Computed values

LAK on r2SCAN geometries gives an O atom (bonded to 3 Ga; 3.27 Å from the defect) at an O vacancy (charge +2; the missing O was bonded to 2 In, 1 Ga and 1 Zn; nearest metals Ga at 2.1 Å, In at 2.3 Å, Zn at 2.6 Å, In at 3.1 Å and Zn at 3.3 Å) in amorphous In-Ga-Zn oxide (In:Ga:Zn = 1:2:1) (remark: such values missed their lab check; a learned potential made the glass) a ¹⁷O NMR quadrupolar coupling parameter C_Q of 4.35 MHz. LAK on r2SCAN geometries gives an O atom (bonded to 2 Ga and 1 Zn; 3.62 Å from the defect) at an O vacancy holding two H (charge +2; as one H on metal and a hydroxyl; the missing O was bonded to 2 Ga and 1 Zn; nearest metals Zn at 1.7 Å, Ga at 1.8 Å, Ga at 3.0 Å, Ga at 3.1 Å and Ga at 3.6 Å) in a-GaZnO (Ga:Zn = 1:1) (remark: such values missed their lab check; a learned potential made the glass; includes a lasting rearrangement of the glass) a ¹⁷O NMR quadrupolar coupling parameter C_Q of 5.81 MHz. HSE06 on r2SCAN geometries predicts that an O atom (neighbours In at 2.11 Å (which has 5 O), In at 2.14 Å (5 O), In at 2.25 Å (5 O), In at 2.55 Å (5 O); 2.35 Å from the defect) at an O vacancy (charge +2; the missing O was bonded to 3 In; nearest metals In at 2.2 Å, In at 2.3 Å, In at 2.4 Å, Ga at 3.6 Å and Ga at 3.8 Å) in a-InGaO (In:Ga = 3:1) (remark: such values missed their lab check; a learned potential made the glass; includes a lasting rearrangement of the glass) has a ¹⁷O NMR quadrupolar coupling parameter C_Q of 4.50 MHz and an asymmetry parameter η of the electric field gradient tensor of 0.60. LAK on r2SCAN geometries gives an O atom (bonded to 2 In and 2 Zn; 2.84 Å from the defect) at an O vacancy holding two H (charge +2; as one H on metal and a hydroxyl; the missing O was bonded to 2 In and 1 Zn; nearest metals Zn at 1.9 Å, In at 2.0 Å, In at 2.0 Å, In at 3.2 Å and Zn at 3.9 Å) in amorphous In-Zn oxide (In:Zn = 1:2) (remark: such values missed their lab check; a learned potential made the glass) a ¹⁷O NMR quadrupolar coupling parameter C_Q of -3.38 MHz. LAK on r2SCAN geometries predicts that an O atom (bonded to 3 Ga; 3.66 Å from the defect) at an O vacancy (charge 0; the missing O was bonded to 2 Ga and 1 Zn; nearest metals Ga at 1.5 Å, Ga at 1.6 Å, Zn at 2.7 Å, Ga at 3.0 Å and Ga at 3.5 Å) in amorphous oxide with a metal composition of In:Ga:Zn = 1:4:1 (remark: such values missed their lab check; a learned potential made the glass) has a ¹⁷O NMR quadrupolar coupling parameter C_Q of 4.57 MHz. HSE06 on r2SCAN geometries gives an O atom (bonded to 4 Zn; 2.42 Å from the defect) at an O vacancy holding one H (charge -1; as H on metal; the missing O was bonded to 1 Ga and 3 Zn; nearest metals Ga at 1.7 Å, Zn at 1.8 Å, Zn at 2.3 Å, Zn at 2.6 Å and Zn at 3.1 Å) in a-GaZnO (Ga:Zn = 1:5) (remark: such values missed their lab check; a learned potential made the glass; it may ionize in a larger cell; metals trap two of the electrons, and in HSE06 such forms are almost never as stable as charge +1; the sign means little, as η is near 1) a ¹⁷O NMR quadrupolar coupling parameter C_Q of -1.37 MHz. LAK on r2SCAN geometries predicts that an O atom (bonded to 3 Ga; 3.63 Å from the defect) at an O vacancy holding one H (charge +1; as H on metal; the missing O was bonded to 3 Ga; nearest metals Ga at 1.9 Å, Ga at 2.1 Å, Ga at 2.1 Å, Ga at 3.0 Å and Ga at 3.2 Å) in amorphous Ga2O3 (a-Ga2O3) (remark: such values missed their lab check; a learned potential made the glass) has a ¹⁷O NMR quadrupolar coupling parameter C_Q of 4.83 MHz. HSE06 on r2SCAN geometries predicts that an O atom (bonded to 2 In and 1 Ga; 3.32 Å from the defect) at an O vacancy (charge 0; the missing O was bonded to 2 In, 1 Ga and 1 Zn; nearest metals In at 1.7 Å, Ga at 1.8 Å, In at 2.7 Å, Zn at 2.7 Å and Ga at 3.6 Å) in amorphous oxide with a metal composition of In:Ga:Zn = 3:1:2 (remark: such values missed their lab check; a learned potential made the glass) has a ¹⁷O NMR quadrupolar coupling parameter C_Q of 4.65 MHz. DFT-r2SCAN predicts that an O atom (bonded to 1 In and 2 Ga; 2.83 Å from the defect) at interstitial H (charge +1; as a hydroxyl; nearest metals Ga at 2.2 Å, Ga at 2.5 Å, In at 2.6 Å, Ga at 2.8 Å and Ga at 3.0 Å) in a-InGaO (In:Ga = 1:5) (remark: such values missed their lab check; a learned potential made the glass) has a ¹⁷O NMR quadrupolar coupling parameter C_Q of 5.49 MHz and an asymmetry parameter η of the electric field gradient tensor of 0.41. LAK on r2SCAN geometries gives an O atom (bonded to 3 In and 1 Zn; 3.16 Å from the defect) at interstitial H (charge -1; as H on metal; nearest metals In at 1.8 Å, Zn at 2.1 Å, Ga at 2.7 Å, Zn at 3.1 Å and Ga at 3.5 Å) in amorphous oxide with a metal composition of In:Ga:Zn = 3:2:1 (remark: such values missed their lab check; a learned potential made the glass; usually not the lowest form at this charge) a ¹⁷O NMR quadrupolar coupling parameter C_Q of 2.11 MHz. HSE06 on r2SCAN geometries gives an O atom (bonded to 1 In and 2 Ga; 2.83 Å from the defect) at interstitial H (charge -1; as a hydroxyl; nearest metals Ga at 2.4 Å, Ga at 2.5 Å, In at 2.6 Å, Ga at 2.8 Å and In at 3.2 Å) in amorphous oxide with a metal composition of In:Ga:Zn = 2:3:1 (remark: such values missed their lab check; a learned potential made the glass; the structure isn't a minimum in HSE06; metals trap two of the electrons, and in HSE06 such forms are almost never as stable as charge +1) a ¹⁷O NMR quadrupolar coupling parameter C_Q of 5.25 MHz. LAK on r2SCAN geometries gives an O atom (bonded to 2 In, 1 Ga and 1 Zn; 3.23 Å from the defect) at interstitial H (charge +1; as a hydroxyl; nearest metals Zn at 2.5 Å, Zn at 2.6 Å, In at 2.8 Å, In at 2.8 Å and In at 3.2 Å) in amorphous oxide with a metal composition of In:Ga:Zn = 2:1:2 (remark: such values missed their lab check; a learned potential made the glass; includes a lasting rearrangement of the glass) a ¹⁷O NMR quadrupolar coupling parameter C_Q of -3.21 MHz. HSE06 on r2SCAN geometries predicts that an O atom (bonded to 1 In, 1 Ga and 1 Zn; 3.67 Å from the defect) at interstitial H (charge +1; as a hydroxyl; nearest metals Zn at 2.3 Å, Zn at 2.5 Å, Ga at 2.7 Å, Ga at 3.0 Å and In at 3.0 Å) in a-InGaZnO4 model prepared by cooling at 270 K/ps (remark: such values missed their lab check; a learned potential made the glass) has a ¹⁷O NMR quadrupolar coupling parameter C_Q of 5.50 MHz. LAK on r2SCAN geometries predicts that an O atom (bonded to 1 In and 3 Ga; 3.11 Å from the defect) at interstitial H (charge -1; as H on metal; nearest metals Ga at 1.6 Å, Zn at 1.8 Å, Ga at 3.1 Å, In at 3.2 Å and Ga at 3.3 Å) in amorphous oxide with a metal composition of In:Ga:Zn = 1:3:2 (remark: such values missed their lab check; a learned potential made the glass; usually not the lowest form at this charge; the sign means little, as η is near 1) has a ¹⁷O NMR quadrupolar coupling parameter C_Q of 3.16 MHz. HSE06 on r2SCAN geometries gives an O atom (bonded to 2 In and 1 Zn; 3.08 Å from the defect) at an O vacancy (charge 0; the missing O was bonded to 2 In and 1 Zn; nearest metals In at 1.7 Å, In at 2.2 Å, Zn at 2.4 Å, In at 3.0 Å and In at 3.1 Å) in amorphous oxide with a metal composition of In:Ga:Zn = 2:1:3 (remark: such values missed their lab check; a learned potential made the glass) a ¹⁷O NMR quadrupolar coupling parameter C_Q of 3.97 MHz. LAK on r2SCAN geometries gives an O atom (bonded to 1 Ga and 3 Zn; 2.51 Å from the defect) at interstitial H (charge +1; as a hydroxyl; nearest metals Zn at 2.5 Å, Zn at 2.5 Å, Zn at 2.5 Å, Zn at 2.8 Å and Zn at 2.8 Å) in a-GaZnO (Ga:Zn = 1:2) (remark: such values missed their lab check; a learned potential made the glass) a ¹⁷O NMR quadrupolar coupling parameter C_Q of -2.62 MHz. LAK on r2SCAN geometries gives an O atom (bonded to 1 Ga and 3 Zn; 2.41 Å from the defect) at an O vacancy with one H 2.3 Å away (charge -1; as H on metal; the missing O was bonded to 2 Ga and 1 Zn; the metals nearest to the vacant site are Zn at 1.2 Å, Ga at 1.7 Å, Ga at 2.5 Å, Ga at 3.0 Å and Ga at 3.1 Å) in a-GaZnO (Ga:Zn = 2:1) (remark: such values missed their lab check; a learned potential made the glass; metals trap two of the electrons) a ¹⁷O NMR quadrupolar coupling parameter C_Q of -3.61 MHz. LAK on r2SCAN geometries gives an O atom (bonded to 4 In at 2.07 to 2.37 Å) in amorphous In-Ga-Zn oxide (In:Ga:Zn = 10:1:1) (defect-free, quenched sample 5) (remark: such values missed their lab check; a learned potential made the glass) a ¹⁷O NMR quadrupolar coupling parameter C_Q of 1.89 MHz. HSE06 on r2SCAN geometries predicts that an O atom (bonded to 2 In and 1 Zn; to 3 In and 1 Zn without the defect; 3.06 Å from the defect) at an O vacancy (charge +2; the missing O was bonded to 1 In and 2 Ga; nearest metals Ga at 1.7 Å, Ga at 2.2 Å, In at 2.3 Å, Zn at 3.1 Å and In at 3.3 Å) in amorphous In-Ga-Zn oxide (In:Ga:Zn = 2:1:1) (remark: such values missed their lab check; a learned potential made the glass; includes a lasting rearrangement of the glass) has a ¹⁷O NMR quadrupolar coupling parameter C_Q of 1.76 MHz. LAK on r2SCAN geometries gives an O atom (bonded to 4 In; 2.74 Å from the defect) at an O vacancy (charge 0; the missing O was bonded to 3 In and 1 Zn; nearest metals In at 1.6 Å, In at 2.1 Å, In at 2.4 Å, Zn at 2.7 Å and In at 3.7 Å) in a-InZnO (In:Zn = 2:1) (remark: such values missed their lab check; a learned potential made the glass; it may ionize in a larger cell) a ¹⁷O NMR quadrupolar coupling parameter C_Q of 1.46 MHz. LAK on r2SCAN geometries predicts that an O atom (bonded to 2 In and 1 Ga; to 1 In and 2 Ga without the defect; 2.71 Å from the defect) at interstitial H (charge -1; as a hydroxyl; nearest metals Ga at 2.3 Å, Ga at 2.5 Å, Ga at 2.5 Å, Ga at 2.6 Å and In at 3.0 Å) in amorphous In-Ga oxide (In:Ga = 1:2) (remark: such values missed their lab check; a learned potential made the glass; metals trap two of the electrons, and in HSE06 such forms are almost never as stable as charge +1; includes a lasting rearrangement of the glass) has a ¹⁷O NMR quadrupolar coupling parameter C_Q of 4.73 MHz. DFT-r2SCAN gives an O atom (bonded to 3 Ga; 2.38 Å from the defect) at interstitial H (charge -1; as H on metal; nearest metals Ga at 1.6 Å, Ga at 1.6 Å, Ga at 2.9 Å, Ga at 3.0 Å and Ga at 3.3 Å) in amorphous Ga-Zn oxide (Ga:Zn = 5:1) (remark: such values missed their lab check; a learned potential made the glass; usually not the lowest form at this charge) a ¹⁷O NMR quadrupolar coupling parameter C_Q of 5.52 MHz and an asymmetry parameter η of the electric field gradient tensor of 0.23. DFT-r2SCAN gives an O atom (bonded to 3 In and 1 Zn; 2.87 Å from the defect) at an O vacancy holding one H (charge -1; as H on metal; the missing O was bonded to 3 In; nearest metals In at 1.8 Å, In at 2.1 Å, In at 2.4 Å, In at 3.4 Å and In at 3.6 Å) in amorphous In-Zn oxide (In:Zn = 5:1) (remark: such values missed their lab check; a learned potential made the glass; it may ionize in a larger cell; metals trap two of the electrons, and in HSE06 such forms are almost never as stable as charge +1; the sign means little, as η is near 1) a ¹⁷O NMR quadrupolar coupling parameter C_Q of -3.41 MHz and an asymmetry parameter η of the electric field gradient tensor of 0.95. DFT-r2SCAN gives an O atom (bonded to 1 In, 1 Ga and 2 Zn; 3.16 Å from the defect) at interstitial H (charge +1; as a hydroxyl; nearest metals Ga at 2.7 Å, Ga at 2.7 Å, In at 2.8 Å, In at 2.8 Å and In at 3.0 Å) in amorphous oxide with a metal composition of In:Ga:Zn = 4:1:1 (remark: such values missed their lab check; a learned potential made the glass) a ¹⁷O NMR quadrupolar coupling parameter C_Q of -3.00 MHz and an asymmetry parameter η of the electric field gradient tensor of 0.52.